Computed values

PBEsol ΔSCF on HSE06 geometries run on HfO2/SiO2 on (001) Si0.75Ge0.25 coherently strained to silicon, added F atom (bonded to 2 Si at 1.78 to 1.81 Å with an angle of 157°; at the Si0.75Ge0.25/SiO2 interface at the channel's upper face) at an O vacancy with added F (charge +1; at the Si0.75Ge0.25/SiO2 interface at the channel's upper face) in a stack (remark: atoms' shifts narrowly missed their lab check; one small model of the interface; the alloy is an ordered stand-in; a final state kept from drawing electrons into an empty level) finished: F 1s core-level energy below the Si0.75Ge0.25 valence band maximum, with one-point calibration to experiment = 687.94 eV
r2SCAN on HSE06 geometries run on 4H-silicon carbide, defect pair of a carbon-on-silicon antisite defect and a carbon-on-silicon antisite defect (CSi–CSi), 4H polytype, charge +1, spin 1/2, on the quasi-cubic site of Si and the quasi-cubic site of Si, about C1 symmetry, nucleus: C with 1 C at 1.66 Å and 3 Si at 1.92 to 1.94 Å, 2.51 Å from the atom with the most spin finished: spin density integrated over the atom's Voronoi cell = 0.058 electrons
r²SCAN run on In-Ga-Zn oxide (amorphous, 2:3:1 metal atomic ratio), O atom (bonded to 3 In and 1 Zn; 3.69 Å from the defect) at an O vacancy holding one H (charge -1; as H on metal; the missing O was bonded to 1 In, 1 Ga and 1 Zn; nearest metals In at 1.8 Å, Zn at 2.1 Å, Ga at 2.3 Å, In at 3.2 Å and In at 3.3 Å) (remark: not checked against measurements; a learned potential made the glass; it may ionize in a larger cell; metals trap two of the electrons, and in HSE06 such forms are almost never as stable as charge +1; includes a lasting rearrangement of the glass; without the cell's charged background, about 0.2 eV higher per unit of positive charge; with the core hole its sign may differ) finished: O 1s binding energy shift in the initial-state approximation, relative to the O mean in the pristine film = -0.53 eV, O 1s binding energy shift in the initial-state approximation, relative to the same atom without the defect = -0.27 eV
r²SCAN run on O interstitial at the Σ5 (310)[001] symmetric tilt grain boundary in CsCl-type NiAl, solute concentration at the boundary of 1 atom/0.78 nm² (remark: not checked against measurements; the host has moments that may be an artifact) finished: ΔW_sep per solute atom (Rice-Wang), solute at the most stable site of either fracture surface, negative for embrittlement = -1.51 eV, change in work of separation per unit area (solute at its most stable site on either fracture surface) = -0.31 J/m^2
CCSD(T)//ωB97X-D3(BJ) run on MoBr4 + HI → MoHBr4I (gas phase, oxidative addition) (remark: the same calculation in ωB97M-V missed its lab check on transition metals' reaction enthalpies; a species has a lower, rearranged form) finished: ΔH_rxn at 298 K = 93.4 kJ mol⁻¹
r2SCAN with semicore states run on amorphous In-Ga-Zn oxide (In:Ga:Zn = 1:2:1), O atom (bonded to 2 Ga and 1 Zn at 1.88 to 2.03 Å), defect-free, quenched sample 5 (remark: such values missed their lab check; a learned potential made the glass) finished: ¹⁷O quadrupole coupling constant (C_Q) = 3.89 MHz
r²SCAN run on P-for-Ni substitution at the coincidence-site-lattice interface of NiSi2(111) and 3C-SiC(111), both Si-terminated, solute on an Ni site 0.8 Å from the interface, one per 1.13 nm², 9:13 cell match, 13.9° rotation, SiC strain 2.9% and 2.9% (remark: not checked against measurements; an idealized interface, with no sites tried inside the SiC) finished: E_seg relative to a substitutional site in bulk NiSi2 (negative if bound) = -1.15 eV
rev-vdW-DF2 run on the reaction SiI3OCH(CH3)2* → SiI2OCH(CH3)2* + I* on Si/Ti-terminated C54-TiSi2(131) (axes a < b < c) (remark: not checked against measurements; an adsorbate has partly split) finished: energy change of the surface reaction, each species adsorbed on its own = -1.21 eV